Calculated properties

G0W0@ωB97X-D3(BJ)//ωB97X-D3(BJ) gives gaseous InCl2(OSiMe3) (name: dichloro(trimethylsiloxo)indium) a vertical ionization energy from occupied level 1 (counted from the HOMO, degenerate levels as one) of 10.6 eV.